1. NiIrGa2 (P4/mmm): r²SCAN real permittivity ε′ at 633 nm -1.2, imaginary part of the dielectric function at 633 nm 12
2. Pa1 Sc3 Tc3 (R3m): r²SCAN absorptive part of the interband relative permittivity at 0.5 eV 51, absorptive part of the interband relative permittivity at 0.75 eV 21, absorptive part of the interband relative permittivity at 1 eV 22, absorptive part of the interband relative permittivity at 1.25 eV 24, absorptive part of the interband relative permittivity at 1.5 eV 29, absorptive part of the interband relative permittivity at 2 eV 30